Computed values

At the r2SCAN level, orthorhombic ScMo (Pmma, #51) shows a density of 6.28 g/cm³, an E_compound − E_competing phases of 262 meV/atom, an E_coh per atom of 4.57 eV per atom and a density of states at the Fermi level of 0.88 per eV per atom.